Computed values

- ionizing collision of an electron with a free HfCl3I molecule producing HfCl3 + I⁺ + 2e: CCSD(T)//ωB97X-D3(BJ) (remark: not checked against measurements; includes a large, rough spin-orbit shift) thermochemical threshold at 0 K 13.91 eV
- gaseous W(C13H28N3)(NtBu)2Cl (C13H28N3 has SMILES CC(C)N=C([N-]C(C)C)N(C(C)C)C(C)C), from the crystal with space group P-1, 2 formula units per primitive cell: rev-vdW-DF2 μ 5.01 D, d_avg(W–Cl) 2.367 angstrom, d_avg(W–N) 1.971 angstrom
- (0001) surface of β-Si3N4 with NH2 and NH coverages of 6.0 and 6.0 nm⁻², Hf atom (bonded to 4 Br, and to N of the surface) of intact adsorbed HfBr4, at a coverage of 0.67/nm²: r2SCAN ΔSCF on r2SCAN+rVV10 geometries (remark: not checked against measurements; less sure, as electrons probably drifted into a level that the hole pulls down; less sure for a transition metal in a compound) Hf 4f7/2 XPS peak shift in binding energy, referenced to Hf with 4 bonded Br neighbours in HfBr4 vapour -2.56 eV, final-state effect on the Hf 4f7/2 core-electron binding energy shift from Hf bonded to 4 Br in gaseous HfBr4 -1.05 eV
- gaseous ZrCp2Me2⁺, doublet, cation of: bis(cyclopentadienyl)dimethylzirconium: ωB97X-D3(BJ) E_ZPE 6.530 eV
- La on the Hf sublattice paired with a missing O atom at the 180° ferroelectric domain wall on (100) in polar orthorhombic (Pca2₁) Hf0.5Zr0.5O2, tetragonal pattern of opposite sign on the two sides, aligned polar layers, cation types alternating layer by layer along c, two-site defect carrying charge +1 at (0, 0, 0) and (0.25, -0.25, 0.25) in the high-symmetry nonpolar cell, 3-coordinate O position, 1 defect per 51 Å² of DW: r2SCAN+rVV10 (remark: not checked against measurements; the defect changes its form as the wall passes; the defect's form is only metastable; uncorrected for its images' field, which can attract the wall) unsigned energy difference of the defect between the two domains 0.009 eV
- zinc-blende Ge0.5Si0.5, As_i: r2SCAN with HSE06 band edges (remark: a lower state may be missing) donor level (+1/0) above Ev 0.46 eV, donor level (+1/0) below Ec 0.63 eV, acceptor level (0/-1) above Ev 0.74 eV, acceptor level (0/-1) below Ec 0.35 eV
- gaseous Si(OEt), name: ethoxosilicon: ωB97X-D3(BJ) silicon–oxygen distance 1.637 angstrom
- O-terminated TiN(111) with 1 ML O on the sites of the next N layer and H on 1/3 of the O atoms, tricarbonyl(trimethylenemethane)ruthenium adsorbed on a full inhibitor layer of trimethoxy(propyl)silane (bound by Si(nPr)(OMe)3 + H* → SiC5H13O2* + CH4O; 1.8 per nm²), surface cell area 1.62 nm²: transition-state theory on optB88-vdW//r2SCAN+rVV10 (remark: not checked against measurements; with estimated vibrations) Arrhenius activation energy of molecular desorption at 250 °C 0.67 eV, base-10 logarithm of the rate constant for desorption of the intact molecule in s⁻¹ at 150 °C 9.6, base-10 logarithm of the rate constant for desorption of the intact molecule in s⁻¹ at 250 °C 11.1, base-10 logarithm of the rate constant for desorption of the intact molecule in s⁻¹ at 350 °C 12.1
- ring opening of Si(OH)2O(SiH2O) (a cluster model for strained SiO2) by HF in water at the Si–O bond of Si(OH)2-O, explicit solvation by 3 further H2O, 1 mol dm⁻³ etchant, by an associative mechanism: DLPNO-CCSD(T)/CBS//B3LYP-D4 plus ωB97M-V/SMD solvation (remark: this method missed its lab check) Gibbs free energy of activation ΔG‡ at 25 °C for the greatest climb from the reactants or any previously reached minimum 36.7 kJ mol⁻¹, common logarithm of the transition-state theory (TST) rate per bond per second in 1 molar etchant at 25 °C 6.4
- polar Pca2₁ ZrO2 containing Y on 6.25% of cation sites together with compensating O-site vacancies on 1.56% of O sites, (111) film, -3% epitaxial strain, one Zr30Y2O63 SQS supercell: r2SCAN+rVV10 effective coordination number of Y 6.4, mean bond length at Y sites 2.239 angstrom, effective coordination number of Zr 6.6, mean bond length at Zr sites 2.122 angstrom, effective coordination number of O 3.4, mean bond length at O sites 2.126 angstrom
- OH-terminated amorphous InGaZnO4 (6.9 OH nm⁻²), W atom (in F5W; bonded to 5 F, and to 2 O of the surface) of the adsorbed product of the step O-H* + WF6 → O-WF5* + HF, at a coverage of 0.86/nm²: r2SCAN on r2SCAN+rVV10 geometries (remark: one small patch, and a learned potential made the glass; the surface is metastable, as it has a lower form; the product may have lower forms; less sure, as electrons probably drifted into a level that the hole pulls down) Bader atomic charge q(W) in the core-hole final state, hole charge counted 3.11 e, core-hole-induced increase in the adsorbate's Bader electron count (overestimates CT) 0.64
- SiCl3F adsorbate on IrSi(011) with Si termination, indexed with axes b < a < c: optB88-vdW//rev-vdW-DF2 (remark: the same calculation in rev-vdW-DF2 missed its lab check on binding energies) adsorption free energy in the harmonic approximation at 200 °C and 10 Pa 0.68 eV, adsorption free energy in the harmonic approximation at 300 °C and 10 Pa 0.92 eV, adsorption free energy in the harmonic approximation at 400 °C and 10 Pa 1.15 eV
- ZrO2 in P42/nmc, interstitial Na, with the pure elements as reservoirs: r2SCAN with HSE06 band edges (remark: a lower state may be missing; not checked against measurements) defect formation energy with EF halfway between the VBM and CBM 1.11 eV, thermodynamically stable charge state at EF = E_VBM + Eg/2 1 e
- hydroxylated monoclinic HfO2(-111) with 2.3 terminal and 2.3 bridging OH/nm², reaction O-H* + (O)2Hf(NEtMe)2* → (O)3Hf(NEtMe)* + HNEtMe (later ligand exchange; following O-H* + Hf(NEtMe)4 → O-Hf(NEtMe)3* + HNEtMe and then O-H* + O-Hf(NEtMe)3* → (O)2Hf(NEtMe)2* + HNEtMe; the grafted Hf is bonded to three O of the surface), 1.31 nm² supercell: transition-state theory on HSE06-D3(BJ)//r2SCAN+rVV10 (remark: r2SCAN+rVV10 missed its lab check on barriers; a lower path may exist; the products lie above the transition state) base-10 logarithm of the barrier-crossing rate constant in s⁻¹ at 100 °C -2.6, base-10 logarithm of the barrier-crossing rate constant in s⁻¹ at 200 °C 0.6, base-10 logarithm of the barrier-crossing rate constant in s⁻¹ at 300 °C 2.7, base-10 logarithm of the barrier-crossing rate constant in s⁻¹ at 400 °C 4.2
- amorphous In-Zn oxide (In:Zn = 1:1), O atom (neighbours Zn at 1.98 Å (which has 4 O), Zn at 2.02 Å (4 O), Zn at 2.13 Å (4 O), In at 2.15 Å (6 O); 2.47 Å from the defect) at interstitial H (charge 0; as H on metal; nearest metals Zn at 1.7 Å, In at 2.1 Å, Zn at 2.4 Å, Zn at 2.9 Å and In at 3.0 Å): LAK on r2SCAN geometries (remark: a learned potential made the glass; the structure isn't a minimum in HSE06; this form is never the stable one in HSE06) spin-up minus spin-down s-electron count in the atomic PAW sphere 0.004 electrons, p-orbital spin population in the atom's PAW sphere 0.109 electrons
- tetragonal CuAl2 (copper dialuminide) in I4/mcm, vacancy-mediated Ti diffusion, substituting for Al, as a complex with a vacant Al site: optB86b-vdW on r2SCAN geometries (remark: the same calculation in r2SCAN missed its lab check) activation energy of diffusion at a fixed vacancy concentration 0.59 eV
- amorphous InGaZnO_x (In/Ga/Zn molar ratio 1/3/2), In atom (bonded to 5 O; to 6 O without the defect; 2.76 Å from the defect) at interstitial H (charge -1; as H on metal; nearest metals Zn at 1.9 Å, In at 1.9 Å, Ga at 2.6 Å, In at 2.8 Å and Zn at 2.8 Å): LAK on r2SCAN geometries (remark: such values missed their lab check, which had only other elements; a learned potential made the glass; usually not the lowest form at this charge; includes a lasting rearrangement of the glass) indium-115 quadrupolar coupling C_Q 181 MHz
- atomic N adlayer on the Sc/Si-terminated ScSi(010) surface (c < a < b), supercell area of 1.16 nm²: RPBE//rev-vdW-DF2 (remark: not checked against measurements; the surface itself rearranges; at best metastable in rev-vdW-DF2; lies above a mixture of thinner and denser layers in rev-vdW-DF2) average formation energy per adsorbate at a coverage of 10.3 nm⁻², relative to gas-phase N2 -0.72 eV
- the gas-phase dissociative ionization e⁻ + AlH2(nPr) → AlH(nPr)⁺ + H + 2 e⁻: r2SCAN-D4//ωB97X-D3(BJ) (remark: not checked against measurements) thermochemical threshold at 0 K 9.74 eV
- Ta(NMe2)5 adsorbed on Si(100)-(2×1), with one NH2 and one H on each dimer, and every NH2 on the same side of the row, intact molecule, surface coverage 0.85 nm^-2: r2SCAN+rVV10 E_def(surface) 0.02 eV, adsorbate deformation energy 0.02 eV, E_int between the deformed adsorbate and surface -0.69 eV, E_ads,nl (nonlocal dispersion part of the adsorption energy) -0.56 eV
- Cl–Nb pair (neutral atoms, isolated), unrestricted formalism, lowest electronic state obtained: scalar-relativistic r2SCAN S² expectation value at an internuclear distance of 1.2 Å 6.01, S² expectation value at an internuclear distance of 1.3 Å 1.01, S² expectation value at an internuclear distance of 1.4 Å 1.01, S² expectation value at an internuclear distance of 1.5 Å 1.01, S² expectation value at an internuclear distance of 1.6 Å 1.01, S² expectation value at an internuclear distance of 1.8 Å 6.01
- polar orthorhombic (Pca21) Hf0.5Zr0.5O2 with Al on 3.12% of the cation sites and F on 1.56% of the anion sites, stress-free, one quasi-random Zr16Hf15AlO63F cell, single domain, axis 1 the long one and 3 along the polarization as counted from fluorite: DFT (PBEsol) (remark: not checked against measurements) piezoelectric stress constant e33 -1.45 C m⁻², piezoelectric stress constant e31 -1.76 C m⁻², piezoelectric stress constant e32 -1.64 C m⁻², piezoelectric stress constant e15 -0.32 C m⁻², piezoelectric stress constant e24 0.70 C m⁻²
- amorphous Al2O3 surface with an OH density of 7.2 nm⁻², tetrakis(dimethylamido)hafnium adsorbed on a full inhibitor layer of acetic acid (bound by AcOH + OH* → C2H3O2* + H2O; 5.4 per nm²), surface cell area 1.11 nm²: r2SCAN+rVV10 (remark: one patch of a glass that a learned potential made; the reference layer relaxed to a lower form; the slab has a lower form) shortest Hf–O distance between the molecule and an inhibitor (Hf in the molecule, O in the inhibitor) 2.37 angstrom, height of the precursor Hf atom above the topmost heavy atom of the undisturbed layer 1.6 angstrom, net charge of the adsorbed molecule by Bader charge analysis 0.02 e
- the reaction Al(acac)Cl2* → AlCl2* + acac* on Al/Sc-terminated Al3Sc(111), acac: acetylacetonate: r2SCAN+rVV10//rev-vdW-DF2 (remark: this method puts whole depositions too far uphill) reaction energy with each species adsorbed separately 0.44 eV